First-principles data

wurtzite ZnO, nearest-neighbor V_O–V_Zn pair, minimum-energy configuration at every charge state / DFT-HSE06 (remark: not checked against measurements) / algebraically smallest eigenvalue of Pij, the elastic dipole tensor, in the 0 charge state (positive if the crystal expands): 7.1 eV / second-largest principal component of the elastic dipole tensor for charge state 0 (positive if the defect expands the lattice): 8.2 eV / elastic dipole tensor, max. principal value (q = 0, > 0 for expansion): 8.3 eV
sapphire (Al2O3), nearest-neighbor Si_Al–V_Al pair, in the lowest-energy configuration along its migration path / DFT-HSE06 (remark: not checked against measurements) / lowest eigenvalue of the elastic dipole tensor in charge state -2, with the Fermi level at the VBM (positive for lattice expansion): -0.9 eV / intermediate principal value of the elastic dipole tensor (positive = expansive) for charge state -2, Fermi level at the VBM: 6.0 eV / P1 in the -2 charge state for EF = Ev (elastic dipole principal values ordered P1 ≥ P2 ≥ P3, positive for dilatation of the crystal): 7.4 eV
monoclinic HfO2 (space group P21/c), interstitial Ag, in the lowest form on its migration path / DFT-r2SCAN (remark: a rival form or path lies close; the supercell may bias an open shell's anisotropy; not checked against measurements) / lowest eigenvalue of the elastic dipole tensor in charge state +2, with the Fermi level at the VBM (positive for lattice expansion): 6.7 eV / intermediate principal value of the elastic dipole tensor (positive = expansive) for charge state +2, Fermi level at the VBM: 17.3 eV / P1 in the +2 charge state for EF = Ev (elastic dipole principal values ordered P1 ≥ P2 ≥ P3, positive for dilatation of the crystal): 20.0 eV
wurtzite GaN (space group P63mc), interstitial H next to interstitial N, in its lowest form at each charge / DFT-r2SCAN (remark: the pair may not be bound; not checked against measurements) / lowest eigenvalue of the elastic dipole tensor in charge state +2, with the Fermi level at the VBM (positive for lattice expansion): 14.0 eV / intermediate principal value of the elastic dipole tensor (positive = expansive) for charge state +2, Fermi level at the VBM: 17.7 eV / P1 in the +2 charge state for EF = Ev (elastic dipole principal values ordered P1 ≥ P2 ≥ P3, positive for dilatation of the crystal): 27.5 eV